{"compound": "Al4B4N4As3P", "space_group": "#187", "system": "+3% (0001) biaxial strain", "method": "PBE+D3(BJ)", "lattice constant a [Å]": 6.644, "lattice constant c [Å]": 6.490, "density [g/cm³]": 3.098, "mean distance to the nearest neighbour [Å]": 1.904, "shortest distance from As to its first shell of neighbours [Å]": 1.922, "longest distance from As to its first shell of neighbours [Å]": 1.946}